Computed values

K₃SrMg₂Cl₉ (space group P-3m1, No. 164)
functional: r2SCAN+rVV10
distance to the next valence band: 0.00 eV

C₁₁H₁₄Cl₃NO₃ (space group P2₁, No. 4)
functional: r2SCAN+rVV10
distance to the next valence band: 0.00 eV

Cs₂MgZnCl₆ (space group R-3m, No. 166)
functional: r2SCAN+rVV10
distance to the next valence band: 0.02 eV

C17H17N3 (space group P-1)
functional: r2SCAN+rVV10
distance to the next valence band: 0.28 eV

Rb₃AcU₂O₉ (space group P-3m1, No. 164)
functional: r2SCAN
distance to the next valence band: 0.00 eV

Mg₃Ga₂Br₈ (space group C2/m, No. 12)
functional: r2SCAN+rVV10
distance to the next valence band: 0.30 eV

Cs₂KPaS₄ (space group P2/m, No. 10)
functional: r2SCAN+rVV10
distance to the next valence band: 0.28 eV

TlAg2AsS4 (space group I222)
functional: r2SCAN
distance to the next valence band: 0.90 eV

BiInF₄ (space group I4₁/amd, No. 141)
functional: r2SCAN
distance to the next valence band: 0.64 eV

LiAuO₂ (space group I4₁22, No. 98)
functional: r2SCAN
distance to the next valence band: 0.00 eV

Cs₃PbHg₂F₉ (space group P-3m1, No. 164)
functional: r2SCAN
distance to the next valence band: 1.56 eV

CdZn2Cl6 (space group C2/c)
functional: r2SCAN+rVV10
distance to the next valence band: 0.00 eV